r2SCAN+rVV10//rev-vdW-DF2 run on N2 on Si-terminated CoSi2(111) (remark: the same calculation in rev-vdW-DF2 missed its lab check) finished: chemisorption or physisorption energy (negative if bound) = -0.10 eV, E_form using NH3 gas and H2 gas as references = 1.89 eV
ωB97M-V//r2SCAN+rVV10 run on BuNH2 adsorbed on 4H-SiC(0001), with one OH on each top Si atom, molecularly adsorbed at 1.02 per nm² (remark: not checked against measurements; an idealized termination) finished: E_slab+ads − E_slab − E_ads,free = -0.70 eV
HSE06-D3//r2SCAN+rVV10 run on BMe3 adsorbed on Si(100)-(2×1), with one Cl on each dimer atom, molecularly adsorbed at 0.85 per nm² (remark: not checked against measurements) finished: E_slab+ads − E_slab − E_ads,free = -0.29 eV
ωB97M-V//r2SCAN+rVV10 run on atomic Cl adsorbed on fluorinated anatase TiO2(001), with 4.7 terminal F per nm², areal density of adsorbates: 0.78 nm⁻² (remark: not checked against measurements; distant slab atoms move, so it may depend on the cell's size; the real surface's reconstruction is left out) finished: E_slab+ads − E_slab − E_ads,free = -0.31 eV, adsorption energy relative to ½ Cl2 = 0.94 eV
RPA@PBEsol//r2SCAN+rVV10 run on H2O adsorbed on Ge(100)-(2×1), with one H on each dimer atom, coverage 0.78 per nm², intact (remark: not checked against measurements) finished: E_slab+ads − E_slab − E_ads,free = -0.17 eV
RPBE//rev-vdW-DF2 run on AlBr2I adsorbed on Al3Sc(111) exposing both Al and Sc atoms (remark: the same calculation in rev-vdW-DF2 missed its lab check; some starts fell apart, so it may be short-lived) finished: chemisorption or physisorption energy (negative if bound) = -1.22 eV, formation energy ΔE_f with respect to solid aluminum and gaseous HBr, HI and H2 = -4.05 eV
RPA+rSE@PBEsol//r2SCAN+rVV10 run on pyridine adsorbed on α-cristobalite SiO2(101) with 4.9 F per nm², molecularly adsorbed at 0.61 per nm² (remark: not checked against measurements) finished: E_slab+ads − E_slab − E_ads,free = -0.60 eV
rev-vdW-DF2 run on TiCp(NMe2)3 adsorbed on bare Cu(111), coverage 0.67 per nm², intact (remark: the same calculation in r2SCAN+rVV10 missed its lab check) finished: E_slab+ads − E_slab − E_ads,free = -0.90 eV
r2SCAN+rVV10//rev-vdW-DF2 run on Al(hfac)(CH3)2 adsorbed on Ru(0001), hfac: hexafluoroacetylacetonate (remark: the same calculation in rev-vdW-DF2 missed its lab check; some starts fell apart, so it may be short-lived) finished: chemisorption or physisorption energy (negative if bound) = -3.51 eV, E_f [Al(s)/CH4(g)/H2O(g)/HF(g)/H2(g) references] = 6.46 eV
optB88-vdW//rev-vdW-DF2 run on Ir(CH2CHCH2)3/IrSi(011), Si-terminated, axes b < a < c (remark: the same calculation in rev-vdW-DF2 missed its lab check) finished: chemisorption or physisorption energy (negative if bound) = -2.40 eV, formation energy, ΔE_form, using solid Ir, CH4 gas and H2 gas as references = 8.29 eV
rev-vdW-DF2 run on BH3 adsorbed on a bare TiSi2 (C54) (001) slab, molecularly adsorbed at 0.64 per nm² (remark: not checked against measurements; the slab relaxes otherwise than in r2SCAN+rVV10; may include a relaxation of the slab itself; the thin slab distorts; counts from the monomer, though the vapour can be largely dimers; the surface is metastable, as it has a lower form; a bond of the surface opens) finished: E_slab+ads − E_slab − E_ads,free = -2.10 eV
rev-vdW-DF2//r2SCAN+rVV10 run on Ru(acac)3 on α-Al2O3(0001) bearing 15.3 nm⁻² bridging OH, molecularly adsorbed at 0.73 per nm² (remark: not checked against measurements) finished: E_slab+ads − E_slab − E_ads,free = -0.85 eV
RPBE//rev-vdW-DF2 run on adsorbed SiH3OH on Mo(110) (remark: the same calculation in rev-vdW-DF2 missed its lab check; some starts fell apart, so it may be short-lived) finished: chemisorption or physisorption energy (negative if bound) = -1.91 eV, E_f [H2O(g)/SiH4(g)/H2(g) reference] = -2.42 eV
rev-vdW-DF2//r2SCAN+rVV10 run on N2H4 adsorbed on a free monolayer of MoS2, coverage 0.72 per nm², intact (remark: not checked against measurements) finished: E_slab+ads − E_slab − E_ads,free = -0.26 eV
ωB97M-V//r2SCAN+rVV10 run on SiF2 adsorption complex on OH-covered amorphous HfO2, with 6.7 OH groups/nm², molecularly adsorbed at 0.84 per nm² (remark: not checked against measurements; one small patch, and a learned potential made the glass) finished: E_slab+ads − E_slab − E_ads,free = -1.29 eV
ωB97M-V//r2SCAN+rVV10 run on SiMe3Cl adsorbed on Si0.5Ge0.5(100)-(2×1), with one Cl on each dimer atom, molecularly adsorbed at 0.82 per nm² (remark: not checked against measurements; one random arrangement of the alloy) finished: E_slab+ads − E_slab − E_ads,free = -0.34 eV
r2SCAN+rVV10//rev-vdW-DF2 run on HCl adsorbed on Ni-terminated δ-Ni2Si(100) (axes b < a < c) (remark: the same calculation in rev-vdW-DF2 missed its lab check; some starts fell apart, so it may be short-lived) finished: chemisorption or physisorption energy (negative if bound) = -0.60 eV
optB88-vdW//rev-vdW-DF2 run on adsorbed CH4 on Rh(211) (remark: the same calculation in rev-vdW-DF2 missed its lab check) finished: chemisorption or physisorption energy (negative if bound) = -0.25 eV
RPBE//rev-vdW-DF2 run on HN(CH3)2 on Si-terminated NiSi2(111) (remark: the same calculation in rev-vdW-DF2 missed its lab check) finished: chemisorption or physisorption energy (negative if bound) = -0.39 eV, E_f [CH4(g)/NH3(g)/H2(g) reference] = 1.80 eV
r2SCAN+rVV10//rev-vdW-DF2 run on IrF6 adsorbed on Ir(111) precovered with 5.8 NH per nm², 1.03 nm² cell (remark: the same calculation in rev-vdW-DF2 missed its lab check on clean surfaces; the layer rearranges into a higher form than its reference, and a lower one may exist) finished: chemisorption or physisorption energy (negative if bound) = -3.94 eV, adsorption energy penalty vs. the clean surface (positive = weaker binding) = -1.03 eV
ωB97M-V//r2SCAN+rVV10 run on atomic O adsorbed on hydroxylated wurtzite ZnO(10-10), with 3.0 terminal OH, 3.0 bridging OH and 3.0 H2O per nm², areal density of adsorbates: 0.75 nm⁻² (remark: not checked against measurements; at best metastable, as a reacted form is lower in r2SCAN+rVV10; a bond of the surface opens) finished: E_slab+ads − E_slab − E_ads,free = -1.64 eV, adsorption energy relative to ½ O2 = 1.03 eV
r2SCAN+rVV10 run on OH on bare TiN(111) (Ti termination), molecularly adsorbed at 1.08 per nm² (remark: this method missed its lab check; the slab's magnetism is unchecked; the slab's magnetism is probably much exaggerated; at best metastable, as a reacted form is lower in r2SCAN+rVV10) finished: E_slab+ads − E_slab − E_ads,free = -5.68 eV
optB88-vdW//rev-vdW-DF2 run on TaCl4 on Al-terminated Al3Ta(110) (remark: the same calculation in rev-vdW-DF2 missed its lab check; the program warned about an electronic state) finished: chemisorption or physisorption energy (negative if bound) = -3.31 eV, formation energy, ΔE_form, using solid Ta, HCl gas and H2 gas as references = -5.88 eV
HSE06-D3//r2SCAN+rVV10 run on HCl adsorbed on fluorinated hexagonal La2O3(0001), with 15.0 F per nm², molecularly adsorbed at 0.83 per nm² (remark: not checked against measurements; one of several forms of this termination; the surface is metastable, as it has a lower form; at best metastable, as a reacted form is lower in r2SCAN+rVV10) finished: E_slab+ads − E_slab − E_ads,free = -0.42 eV
ωB97M-V//r2SCAN+rVV10 run on HCl adsorption complex on OH-covered amorphous InGaZnO4, with 6.9 OH groups/nm², molecularly adsorbed at 0.86 per nm² (remark: not checked against measurements; one small patch, and a learned potential made the glass; the surface is metastable, as it has a lower form; at best metastable, as a reacted form is lower in r2SCAN+rVV10) finished: E_slab+ads − E_slab − E_ads,free = -0.28 eV
rev-vdW-DF2 run on monatomic F adsorbate on a slab of Co(0001) with H filling every fcc hollow, areal density of adsorbates: 1.19 nm⁻² (remark: not checked against measurements; at best metastable, as a reacted form is lower in r2SCAN+rVV10) finished: E_slab+ads − E_slab − E_ads,free = -3.21 eV, adsorption energy relative to ½ F2 = -2.03 eV
HSE06-D3//r2SCAN+rVV10 run on RuCp2 adsorbed on bare β-Ga2O3(010), coverage 0.73 per nm², intact (remark: not checked against measurements; the surface is metastable, as it has a lower form) finished: E_slab+ads − E_slab − E_ads,free = -1.23 eV
ωB97M-V//r2SCAN+rVV10 run on CO2 on β-Si3N4(0001) with surface coverages of 6.0 NH2/nm² and 6.0 NH/nm², molecularly adsorbed at 0.67 per nm² (remark: not checked against measurements) finished: E_slab+ads − E_slab − E_ads,free = -0.28 eV
rev-vdW-DF2 run on SiH(NMe2)3 adsorbed on bare NiAl(110), molecularly adsorbed at 1.08 per nm² (remark: the same calculation in r2SCAN+rVV10 missed its lab check; at best metastable, as a reacted form is lower in r2SCAN+rVV10) finished: E_slab+ads − E_slab − E_ads,free = -0.98 eV